According to HSE06 hybrid DFT, HfRuSi(100) (Pnma, orthorhombic) (6.4 Å thick layer) has a calculated bandgap energy of 0.00 eV.

According to DFT (PBEsol), a neutral vacancy on the germanium sublattice (VGe) (site 2 of 2) in GeSi5 (R3, rhombohedral) (calculated in a cell of 48 atoms) has an average displacement of first-nearest-neighbor atoms away from the defect site of -0.459 Å and a maximum host-atom displacement Δr_max of 0.520 Å.

At the DFT (PBEsol) level, cobalt-site iron (FeCo) in Zr2Co6B (Fm-3m, cubic) (1-in-24 replacement) shows a substitution energy of 0.46 eV.

At the HSE06 hybrid DFT level, Cd2Zn3SSe4(100) (C2, monoclinic) (13.7 Å thick layer) shows an ionization potential (IP) of 6.06 eV.